Simulation summary

According to HSE, the silver bismuth copper chloride AgBi₂CuCl₈ [P2/c] has a computed least direct gap of 2.67 eV and a computed band gap with spin-orbit coupling of 1.73 eV.